Calculated properties

ZnSr2Ba in P4mm; r2SCAN+SOC (remark: doubtful: it includes the strain energy of another functional's geometry); ΔH_f -0.09 eV/atom
Bi2AsTe in R-3m, (10-10) surface, 5.2 Å film; v2-sregTM; calculated bandgap 0.00 eV
InAs in P4_2/mnm, neutral H_i, 32-atom cell, In-rich; HSE06 (remark: doubtful: it includes the strain energy of another functional's geometry); E_form 1.61 eV
GaBa2AsO in P-1, neutral V_As, 30-atom cell, from the pure elements; PBEsol; E_form 2.82 eV
GaMg3, (111) slab, about 12 Å thick, with Sn for the outermost Ga; MVS (remark: doubtful: the run may have ended in a false, metastable or unconverged electronic or spin state); electronic density of states near the Fermi level (within about 0.2 eV) 0.330 states/eV per atom
Y3Au2Zn in P4/mmm, (110) surface, 5.0 Å film; r2SCAN+SOC; surface energy γ 1.11 J m⁻²
NiCoMo2 (100) surface in I4/mmm, 3.7 Å film; PBEsol+SOC; work function φ 4.46 eV
SnCa2Te3 (11-20) surface in P-3m1, 11.1 Å film; r²SCAN; surface energy γ 0.56 J m⁻²
FeCsF4 in P4/nmm; HSE06 (remark: not the ground state); calculated largest gap near E_F 3.694 eV; calculated E_LUMO − E_HOMO 3.694 eV; highest spin magnetic moment among all atomic sites 4.375 μB
SnBGe10 in P1, far pair; TM; calculated largest gap near E_F 0.284 eV; calculated E_LUMO − E_HOMO 0.000 eV
ZrHf6C3N4 in C2/m, neutral V_C (site 1 of 2), 42-atom cell, from the pure elements; r²SCAN; E_form 2.14 eV
Nb2PdS6 in C2/m, neutral V_Nb, 27-atom cell; LDA; electronic density of states near the Fermi level (within about 0.4 eV) 0.271 states/eV per atom